DFT results

Within r2SCAN+rVV10, Sn2 cluster adsorbed on monolayer MoSe₂ (lowest-lying isomer found, unreacted with the support) (remark: this method missed its lab check) is found to have a cluster binding energy per atom vs. separated adatoms on the surface (positive = bound) of 0.79 eV, a single-atom removal energy, referenced to an isolated adatom on the surface of 1.58 eV and an average binding energy per atom of the supported cluster, free-atom reference (positive = bound) of 1.91 eV.
Within DFT (PBEsol), the band of the Hf-Cl stretch of Cl bonded to Hf (the lower in wavenumber of 2 such; one mode per cell) at the reacting site after the step Ta-O-H* + HfCl4 → Ta-O-HfCl3* + HCl (earlier: TaCl5 binds at O-H and loses Cl as HCl, then H2O replaces the grafted group's Cl with OH, releasing HCl (four times)) on hydroxylated α-cristobalite SiO₂(101) (single silanols, 4.9 OH/nm²) (computational cell 1.6 nm² in area) (remark: not checked against measurements; the product may have lower forms; less sure, as it couples to atoms that were held) is found to have a per-cell infrared absorption intensity for light polarized normal to the surface of 0.2 km/mol.
Within DD-PBE0 on HSE06 geometries, Sr(Hf)–V(O) in HZO (Pc) (polar orthorhombic phase, Hf and Zr in alternate (001) planes, charge -1, spin 1/2, on the O site with 2 Hf and 1 Zr at a mean 2.11 Å, about C1 symmetry, nucleus: Zr with 7 O at 2.04 to 2.27 Å, 3.53 Å from the atom with the most spin) (remark: the isotropic part is numerically unsure by about 3 MHz; the isotropic part lacks core polarization) is found to have an isotropic ⁹¹Zr HFCC of -16.4 MHz.
Within r2SCAN on HSE06 geometries, a Ni(Zn) center in zincite (zinc oxide) (charge 0, spin 1, about Cs symmetry, nucleus: O with 4 Zn at 1.97 to 1.98 Å, 3.18 Å from the atom with the most spin) is found to have a ¹⁷O NQCC of -0.12 MHz and an atomic spin population (Voronoi partitioning) of 0.002 electrons.